Calculated properties

* OH-terminated amorphous SiO₂ (4.1 OH nm⁻²), band of the Si-O stretch of O bonded to Mo and Si (the lower in wavenumber of 2 such; one mode per cell) at the reacting site before the step O-H* + (O)2MoCl3* → (O)3MoCl2* + HCl (earlier: MoCl5 binds at O-H and loses Cl as HCl, then the grafted group loses Cl as HCl to another O-H), computational cell 1.5 nm² in area: r2SCAN+rVV10 (remark: one small patch, and a learned potential made the glass) d_avg of the bonds involved in the stretching mode 1.652 Å
* hydroxylated monoclinic HfO₂(1̄11) with terminal and bridging OH densities of 2.3 and 2.3 nm⁻² respectively, band of the Mo-Cl stretch of Cl bonded to Mo (mixed with the Hf-O stretch of O bonded to Hf and Mo; one mode per cell) at the reacting site before the step O-H* + O-MoO2Cl* → (O)2MoO2* + HCl (earlier: MoO2Cl2 binds at O-H and loses Cl as HCl), computational cell 1.3 nm² in area: rev-vdW-DF2 (remark: other bonds also changed, which the equation doesn't show) d_avg of the bonds involved in the stretching mode 2.274 Å
* β-Si3N4(0001) with 6.0 NH2 and 6.0 NH per nm², band of the Mo-N stretch of N bonded to Mo and Si (mixed with the Si-N stretch of N bonded to Mo and Si; twist of NH2 bonded to two Si; one mode per cell) at the reacting site after the step N-H* + MoF6 → N-MoF5* + HF, 1.5 nm² cell: DFT (PBEsol) (remark: other bonds also changed, which the equation doesn't show; the product may have lower forms) d_avg of the bonds involved in the stretching mode 1.784 Å